Computed values

α-Al₂O₃ (0001) (hydroxylated, bridging OH: 15.3 nm⁻²), C atom (in C2H5Al; bonded to 3 H and C) of the adsorbed product of the step O-H* + O-AlEt2* → (O)2AlEt* + C2H6 (earlier: AlEt3 monomer binds at O-H and loses Et as C2H6), surface concentration Γ = 0.73 nm⁻² by r²SCAN on r²SCAN+rVV10 geometries (remark: the product may have lower forms) -> initial-state Bader charge of C (no core hole) 0.03 e, Bader charge of C with the core hole (hole charge included) -1.08 e, Bader electrons gained by the adsorbate upon core-hole creation (overestimates the charge transfer) 0.08
monoclinic ZrO2 (P21/c), Pd on Zr's site by DD-RSH-CAM (remark: a further charge may be stable) -> highest stable charge q 0.00 e, minimum stable charge state -4 e
reaction TiF4* + SiCl3* → TiF3* + SiCl3F* on Si-terminated C49-TiSi2(021) (axes a < c < b) by harmonic transition-state theory on r²SCAN+rVV10//rev-vdW-DF2 (remark: the same calculation in rev-vdW-DF2 missed its lab check on barriers; the surface itself rearranges; the saddle is only one stage's, and another may be higher; DFT didn't follow the whole path) -> 300 °C reverse rate constant per site at unit coverages, log10(k/s⁻¹) 2.2
NH₃ adsorbed on a freestanding MoS₂ monolayer with one S vacancy per 16 top-layer S sites, adsorbed without dissociation, 0.72/nm² by r²SCAN+rVV10 -> deformation energy of the surface 0.42 eV, distortion energy of the adsorbate, E_dist,ads 0.01 eV, ΔE_int of the deformed adsorbate and slab -0.71 eV, change in nonlocal dispersion energy on adsorption -0.20 eV, ΔZPVE upon adsorption 0.13 eV, ω_max of the adsorbate (harmonic) 3479 cm^-1
a-HfO₂ on a-In₃GaZn₂O₈, Ga atom (bonded to 4 O at 1.79 to 1.95 Å; 6.1 Å from the defect's centre; 1.1 Å into the amorphous In3GaZn2O8 from the interface) at an O vacancy with added H (charge +3; 0.3 Å into the amorphous HfO2 from the interface) in a stack by PBEsol ΔSCF on HSE06 geometries (remark: atoms' shifts narrowly missed their lab check; one small model of the interface; includes a wider rearrangement of the stack; atoms move off their sites; the passivant doesn't stay bonded at the defect) -> ΔE_B(Ga 2p) relative to the same atom in the defect-free system 0.46 eV, ΔE_B^initial(Ga 2p) vs. the same atom without the defect 0.52 eV, final-state (screening) contribution to the Ga 2p binding energy shift relative to the same atom in the defect-free structure -0.06 eV
amorphous SiCN:H with a hydrogen content of 39 at.% (simulation cell Si₃₆N₂₂C₂₈H₅₄), one H2 molecule, guest at the transition state in a single cell's bottleneck, centred 1.96 Å from the closest atom of the undisturbed network, shortest nonbonded contact H···H = 1.84 Å by r²SCAN+rVV10 (remark: the glass is a bond-switching model) -> QTAIM charge of the molecule -0.01 e, length of the intramolecular bond (r_intra) 0.744 Å, maximum displacement d_max of any glass atom 0.46 Å, glass deformation energy E_def 0.05 eV
(benzene)(1,3-cyclohexadiene)ruthenium adsorbed on bare W(110), adsorbed without dissociation, 0.88/nm² by r²SCAN+rVV10 (remark: this method missed its lab check; partly dissociated, with a bond stretched by over 18%) -> adsorption energy, defined as E(adsorbate/surface) − E(surface) − E(free adsorbate) -3.72 eV
amorphous indium gallium oxide with an atomic In:Ga ratio of 3:1, O atom (bonded to 3 In and 1 Ga; 3.17 Å from the defect) at an O vacancy holding one H (charge -1; as H on metal; the missing O was bonded to 4 In; nearest metals Ga at 1.6 Å, In at 2.2 Å, In at 2.3 Å, In at 2.6 Å and In at 3.7 Å) by DFT-r2SCAN (remark: such values missed their lab check; a learned potential made the glass; it may ionize in a larger cell; metals trap two of the electrons, and in HSE06 such forms are almost never as stable as charge +1) -> C_Q (e²qQ/h) of ¹⁷O -1.98 MHz, asymmetry η_Q of the quadrupole coupling tensor 0.70
hydroxylated α-cristobalite SiO₂(101) (single silanols, 4.9 OH/nm²), O atom (in Cl3HHfInO2; bonded to Hf and In) of the adsorbed product of the step In-O-H* + HfCl4 → In-O-HfCl3* + HCl (earlier: InMe3 binds at O-H and loses Me as CH4, then H2O replaces the grafted group's Me with OH, releasing CH4 (twice)), surface concentration Γ = 0.61 nm⁻² by PBEsol ΔSCF on r²SCAN+rVV10 geometries (remark: its lab check passed, but had no case like this; the product may have lower forms) -> BE(O 1s) relative to E_vac of the surface prior to adsorption (single-line experimental calibration) 536.59 eV, O 1s core-level shift with respect to the substrate line -1.35 eV
gas-phase dissociative electron attachment e⁻ + GeCl3(NEt2) → GeCl2(NEt2) + Cl⁻ by ωB97M-V//ωB97X-D3(BJ) (remark: not checked against measurements) -> thermodynamic energy threshold E_thr at 0 K 0.19 eV
gaseous SiH(NH2), name: amidohydridosilicon by r²SCAN-D4//ωB97X-D3(BJ) (remark: not checked against measurements; more diffuse functions might bind the anion more; the ion is at best metastable) -> adiabatic electron affinity 0.15 eV, anion vertical electron detachment energy (VEDE) 0.35 eV
the reaction RhCp(CO)* → Rh(Cp)* + CO* on Al/Rh-terminated RhAl(110) by optB88-vdW//rev-vdW-DF2 (remark: the same calculation in rev-vdW-DF2 missed its lab check) -> forward barrier E_a,fwd, referenced to the adsorbed reactant 0.51 eV
single As dopant replacing a host atom 2.1 Å under the Mo(110) surface by BEEF-vdW on rescaled rev-vdW-DF2 geometries (remark: the same calculation in rev-vdW-DF2 missed its lab check on pure metals) -> As-on-Mo defect formation energy E_f (chemical potentials: gas-phase AsH₃ − 3/2 H₂ for As, elemental solid for Mo) -0.10 eV, solute segregation energy (zero at the corresponding site 4.4 Å deep, negative where this site is more stable) 0.18 eV
Al(Me-amd)(C2H5)2 adsorbed on Al/Ni-terminated NiAl(110), Me-amd: N,N'-dimethylacetamidinate by r²SCAN+rVV10//rev-vdW-DF2 (remark: the same calculation in rev-vdW-DF2 missed its lab check on binding energies) -> Gibbs adsorption energy within the harmonic approximation at 200 °C and 10 Pa 0.11 eV, Gibbs adsorption energy within the harmonic approximation at 300 °C and 10 Pa 0.46 eV, Gibbs adsorption energy within the harmonic approximation at 400 °C and 10 Pa 0.81 eV
OH-terminated amorphous HfO₂ (6.7 OH nm⁻²), butylamine adsorbed, A = 1.19 nm² per cell by transition-state theory on ωB97M-V//r²SCAN+rVV10 (remark: not checked against measurements; one patch of a glass that a learned potential made) -> Arrhenius E_des for intact molecular desorption at 250 °C 1.45 eV, log10 of the molecular desorption rate constant in s⁻¹ at 150 °C 1.0, log10 of the molecular desorption rate constant in s⁻¹ at 250 °C 4.3, log10 of the molecular desorption rate constant in s⁻¹ at 350 °C 6.5, log10 of the molecular desorption rate constant in s⁻¹ at 450 °C 8.1
amorphous phase of In-Ga-Zn-O with 3:1:1 cation stoichiometry, O atom (bonded to 1 In and 2 Zn; 3.03 Å from the defect) at interstitial H (charge -1; as a hydroxyl; nearest metals In at 2.6 Å, In at 2.6 Å, In at 3.2 Å, Ga at 3.3 Å and Zn at 3.7 Å) by DFT-r2SCAN (remark: not checked against measurements; a learned potential made the glass; metals trap two of the electrons, and in HSE06 such forms are almost never as stable as charge +1; without the cell's charged background, about 0.2 eV higher per unit of positive charge; with the core hole its sign may differ) -> initial-state chemical shift of the O 1s binding energy from its mean in the defect-free film -0.53 eV, defect-induced initial-state shift in the O 1s binding energy of the same atom 0.05 eV